Simulation summary

BeN$_4$WZn$_2$ in I-4
functional: DFT-r2SCAN
formation enthalpy: -0.6 eV per atom

Al$_{16}$Cu$_{16}$GeS$_{15}$Te$_{16}$ in P1
functional: B3LYP
formation enthalpy: -0.8 eV per atom

Pt$_3$S$_8$Se$_6$Ta$_4$ in P-3
functional: DFT-r2SCAN
formation enthalpy: -0.9 eV per atom

CuMo2O6 in P-1
functional: r2SCAN+U
formation enthalpy: -1.6 eV per atom

Y2PdAu in Fm-3m
functional: DFT-r2SCAN
formation enthalpy: -0.9 eV per atom

SiO$_2$ (silica) in C2/m
functional: r2SCAN+rVV10
formation enthalpy: -3.0 eV per atom
lab value: SiO2 (α quartz, P3121): formation enthalpy -911 kJ/mol, or -3.15 eV/atom (298.15 K)

Al$_7$O$_{12}$Sc in Pc
functional: DFT-r2SCAN
formation enthalpy: -3.3 eV per atom

BaTa2O3(PO4)2 in R-3m
functional: DFT-r2SCAN
formation enthalpy: -2.9 eV per atom

K2TiO2(O2) in C2221
functional: DFT-HSE06
formation enthalpy: -2.1 eV per atom

P$_4$Ta$_3$V in P6$_3$/mmc
functional: DFT-r2SCAN
formation enthalpy: -1.0 eV per atom

CeGdN2 in R-3m
functional: DFT-r2SCAN
formation enthalpy: -1.7 eV per atom

MgTa2O6 in P321
functional: DFT-r2SCAN
formation enthalpy: -3.1 eV per atom

Ba2Pt2CdZn in P-4m2
functional: DFT-r2SCAN
formation enthalpy: -0.7 eV per atom

K$_4$O$_5$S in P2$_1$/m
functional: r2SCAN+rVV10
formation enthalpy: -1.8 eV per atom

Ba$_4$O$_7$W in C2/c
functional: DFT-HSE06
formation enthalpy: -2.7 eV per atom

BaS$_3$Th in Pnma
functional: DFT-r2SCAN
formation enthalpy: -2.4 eV per atom

BiFeO$_{15}$Pb$_4$Ti$_4$ in Cmm2
functional: r2SCAN+U
formation enthalpy: -2.3 eV per atom

NbNi in R-3m
functional: DFT-r2SCAN
formation enthalpy: -0.2 eV per atom
lab value: NbNi (phase not stated): formation enthalpy -45.2 kJ/mol, or -0.234 eV/atom

AgGa$_{20}$O$_{48}$Y$_{11}$ in C2
functional: r2SCANh
formation enthalpy: -2.7 eV per atom

AlSe$_4$V$_2$ in P2$_1$/m
functional: r2SCAN+rVV10
formation enthalpy: -1.0 eV per atom

LuNi$_8$Pd$_{10}$ScTi$_4$ in P4mm
functional: DFT-r2SCAN
formation enthalpy: -0.6 eV per atom

UV$_2$O$_8$ (uranyl metavanadate) in Pnma
functional: DFT-r2SCAN
formation enthalpy: -2.8 eV per atom

Ac2MoO6 in I41/acd
functional: DFT-r2SCAN
formation enthalpy: -3.2 eV per atom

Ir3PdSb4 in P63/mmc
functional: DFT-r2SCAN
formation enthalpy: -0.3 eV per atom